low-density amorphous structure of InGaZnO4 at 4.75 grams per cubic centimetre, O atom (neighbours Zn at 1.83 Å (which has 3 O), Zn at 1.94 Å (4 O), In at 2.03 Å (5 O)), pristine, quenched model 2, 1 eV broadening, energies calibrated against the measured ZnO peak; LAK with a full core hole on r2SCAN geometries (remark: not checked against measurements; a learned potential made the glass); O K-edge absorption cross section at the 1st of 2 peaks: 0.69 Mb; O K-edge XAS peak cross-section (peak 2 of 2): 0.81 Mb